DFT results

rev-vdW-DF2 predicts that CH2C(C)CH2 on Al-terminated Ni2Al3(10-11) (remark: this method missed its lab check) has a formation energy (against CH4(g) and H2(g)) of 3.39 eV.
optB88-vdW//rev-vdW-DF2 predicts that SiH3SiH2 adsorbed on Si-terminated Mo3Si(110) precovered with 5.9 O per nm² (1.35 nm² cell) (remark: the same calculation in rev-vdW-DF2 missed its lab check on clean surfaces; the layer rearranges into a higher form than its reference, and a lower one may exist; an adsorbate has partly split) has a formation energy (against SiH4(g) and H2(g)) of -1.35 eV and a change in adsorption energy from the clean surface (positive if weaker) of 0.30 eV.